First-principles data

| compound | system | method | shortest nonbonded distance from adsorbate H to surface Se [Å] |
|---|---|---|---|
| SiMe4 adsorbed on a free monolayer of WSe2 | coverage 0.66 per nm², intact | r²SCAN+rVV10 | 3.08 |